DFT results

HSE06 ΔSCF on r²SCAN geometries run on amorphous Ga2O3, Ga atom (with a share of the trapped electrons; neighbours O at 1.91, 1.93 and 2.07 Å; nearest metal Ga at 2.58 Å; 1.48 Å from the defect) at an O vacancy (charge 0; the missing O was bonded to 3 Ga; nearest metals Ga at 1.5 Å, Ga at 1.7 Å, Ga at 2.2 Å, Ga at 3.3 Å and Ga at 3.5 Å) (remark: not checked against measurements; a learned potential made the glass) finished: core-level Ga 2p binding-energy shift (relative to its element's mean in the defect-free film) = -0.09 eV